{"formula": "Y₄Hf₃ZrAs₄", "sg": "C2/m, monoclinic", "xc": "r2SCAN meta-GGA", "volume per atom [Å^3/atom]": 21.9}